We ran r²SCAN+rVV10 on 2% biaxially compressed free-standing ML 2H-WS2 containing one P_S defect (remark: depends on the cell's size; a carrier spreads over the cell; a lower bound, as the guest's own compounds aren't counted; not checked against measurements) and found that its formation energy of the defect in its neutral state, W-rich, with P from black P is 0.96 eV and its formation energy of the defect in its neutral state, S-rich, with P from black P is 2.21 eV. We ran r²SCAN molecular dynamics on the recoil ejection of Al from the surface of fluorinated α-phase Al2O3(0001), 5.1 terminal and 5.1 bridging fluorine atoms per square nanometre (Al kicked along the outward surface normal with 24.94 eV, bonded by 5 Al-O and 1 Al-F bonds, 3.24 Å beneath the topmost atom, 1.37 nm² supercell, T = 0 K, single trajectory) and found that its restoring force on Al at 4.1 fs is 6.79 eV/Å, its restoring force on Al at 8.49 fs is 3.68 eV/Å, its restoring force on Al at 12.35 fs is 3.70 eV/Å, its restoring force on Al at 17.22 fs is 5.45 eV/Å, its restoring force on Al at 21.62 fs is 6.00 eV/Å and its restoring force on Al at 27.46 fs is 3.62 eV/Å. We ran HSE06 + one-dimensional multiphonon theory on a Mo atom occupying an Al lattice site in 2H-aluminium nitride (net spin moment: 3 μB for charge 0, 4 μB for charge -1, metastable defect configuration for charge 0) (remark: such values missed their lab check badly, and real capture can be far faster) and found that its direct MPE electron capture cross section at 300 K (initial charge 0) is 1.7e-16 cm², its direct MPE electron capture cross section at 150 K (initial charge 0) is 1.8e-16 cm², its direct MPE electron capture cross section at 450 K (initial charge 0) is 2.1e-16 cm², its electron capture coefficient Cn at 300 K by direct multiphonon capture, initial charge state 0 is 3.7e-09 cm³/s and its Eσ for electron capture near 300 K, initial charge state q = 0 is 0.01 eV. When the band of the rock of CH3 bonded to N (mixed with the rock of CH3 bonded to C; the lower in wavenumber of 2 such; 6 modes per cell) at the reacting site after the step Si-H* + Hf(NEtMe)4 → Si-Hf(NEtMe)3* + HNEtMe on H-terminated Si0.5Ge0.5(100)-(2×1) (one H per dimer atom) (cell covering 1.2 square nanometres) is calculated with DFT-PBEsol (remark: not checked against measurements; one random arrangement of the alloy; the product may have lower forms), the infrared band strength per cell for out-of-plane polarisation is 7.4 km/mol. We ran DFT-r2SCAN on an O atom (bonded to 3 In and 1 Zn; 2.89 Å from the defect) at interstitial H (charge -1; as a hydroxyl; nearest metals In at 2.5 Å, In at 2.6 Å, In at 2.7 Å, In at 2.7 Å and In at 3.0 Å) in amorphous In-Ga-Zn-O (In:Ga:Zn = 10:1:1) (remark: not checked against measurements; a learned potential made the glass; it may ionize in a larger cell; metals trap two of the electrons, and in HSE06 such forms are almost never as stable as charge +1; includes a lasting rearrangement of the glass; without the cell's charged background, about 0.2 eV higher per unit of positive charge; with the core hole its sign may differ) and found that its initial-state contribution to the O 1s binding energy shift from the average over O atoms in the defect-free film is 0.02 eV and its O 1s BE shift (initial state only, same atom, defective minus pristine) is -0.25 eV. We ran DFT-r2SCAN on Au on Si's site near the interface of SiO2 on Si(001) (3.6 Å into the Si from interface 1) (remark: one site in one model; one charge is only metastable) and found that its thermodynamic transition level ε(+1/0) relative to the Si valence band maximum is -0.08 eV and its thermodynamic transition level ε(-1/-2) relative to the Si valence band maximum is 1.14 eV. When an O atom (bonded to 1 Ga at 2.05 Å, 2 Zn at 2.05 to 2.13 Å and 1 In at 2.09 Å; 2.9 Å from the defect's centre; 6.2 Å into the amorphous InGaZnO4 from the interface) at an O vacancy with added F (charge +1; 3.5 Å into the amorphous InGaZnO4 from the interface) in a stack of bilayer model 2 of a-SiO2 on top of a-InGaZnO4 is calculated with HSE06 ΔSCF (remark: atoms' shifts narrowly missed their lab check; one small model of the interface), the XPS binding-energy shift of O 1s from the same atom's defect-free value is 0.58 eV. When the gas-phase PtCl2(CO)2 + HBr → PtHBrCl2(CO)2 oxidative addition transition state (on the singlet potential energy surface) is calculated with ωB97X-D3(BJ), the magnitude of the imaginary wavenumber is 650 cm^-1 and the net Hirshfeld charge on the first reactant moiety is 0.10 e.